Calculated properties

1. ferroelectric orthorhombic HfO₂, complex of a Sr substitutional on Hf and a Ta substitutional on Hf, charge -2, spin 1/2, about C1 symmetry, nucleus: Hf with 7 O at 1.95 to 2.28 Å, 3.96 Å from the atom with the most spin: DD-PBE0 on HSE06 geometries (remark: the electron may be partly the host's own) atomic spin population (Voronoi partitioning) 0.005 electrons
2. 4H-SiC (P63mc), Cl on C's site next to Mg on Si's site, 4H polytype, charge 0, spin 1/2, on the hexagonal site of C and the quasi-cubic site of Si, about C1 symmetry, nucleus: Si with 4 C at 1.88 to 1.89 Å and 1 Si at 2.61 Å, 2.61 Å from the atom with the most spin: hybrid DFT (HSE06) atomic spin population (Voronoi partitioning) 0.057 electrons, Ns↑ − Ns↓ in the atom's PAW sphere 0.003 electrons, atomic p spin population ρp (PAW sphere) 0.003 electrons, atomic d spin population ρd (PAW sphere) 0.014 electrons